Computed values

LDA gives the (110) surface of HfNH [F-43m] (film thickness 10.4 Å) a calculated E_gap of 1.73 eV. HSE06 gives the (100) surface of In2Al3N5 [C2] (14.6 Å film) a calculated E_gap of 1.59 eV. HSE06 gives Li4YLu3Pt4Ge4 [P-43m] a calculated E_gap of 0.90 eV. HSE06 predicts that a (110)-oriented film of Pd3Te (thickness ≈ 14 Å) has a calculated E_gap of 0.00 eV. LDA gives the (100) surface of Ag2TeS [Cmc2_1] (film thickness 11.1 Å) a calculated E_gap of 0.38 eV. TM predicts that the (100) surface of iridium diboride [Pmmn] (film thickness 7.8 Å) has a calculated E_gap of 0.00 eV. HISS gives the (0001) surface of RuRh3 [P6_3/mmc] (film thickness 8.6 Å) a calculated E_gap of 0.00 eV. HISS gives a (110) film of Ti4AlSb (about 10 Å thick (on the ordered crystal's own axes), with Ta for the outermost Ti) a calculated E_gap of 0.00 eV. MS-B86bl gives the (101) surface of BaMgBiH [P4/nmm] (film thickness 8.4 Å) a calculated E_gap of 1.18 eV. r²SCAN predicts that a (100)-oriented film of YPd2Ga (thickness ≈ 7 Å) has a calculated E_gap of 0.00 eV. HSE06 predicts that the (10-10) surface of Sc2Au4ZnGa [R-3m] (film thickness 5.3 Å) has a calculated E_gap of 0.00 eV. r2SCAN+D3(BJ)+SOC gives Ca3Mg2In3 [Immm] a calculated E_gap of 0.00 eV. HSE06 gives tetragonal KN3 [I4/mcm] a calculated E_gap of 5.52 eV. HSE06 gives the (11-20) surface of UHg2 [P6/mmm] (film thickness 5.1 Å) a calculated E_gap of 0.00 eV. HSE06 predicts that the (111) surface of WAl [Fd-3m] (film thickness 10.8 Å) has a calculated E_gap of 0.00 eV. r2SCAN+SOC gives the (100) surface of MgPb2SSe2 [Imm2] (film thickness 6.1 Å) a calculated E_gap of 0.00 eV.